Computed values

[r²SCAN] zirconium disulphide, vanadium incorporated on the zirconium sublattice in a sheet, 25% V substitution: net spin magnetic moment per cell = 1 Bohr magnetons, largest local magnetic moment (spin contribution) = 1.169 Bohr magnetons